Computed values

rhombohedral perovskite CsGeBr3, temperature: 800; PET-MAD corrected by r2SCAN, by classical dynamics at 300 K; linear thermal expansion coefficient at 300 K from molecular dynamics with a DFT-corrected potential 69.6 ppm/K